Calculated properties

crystal	space group	theory	computed E$_{gap}$ [eV]
Cu4P3S4	P-1	LDA	0.99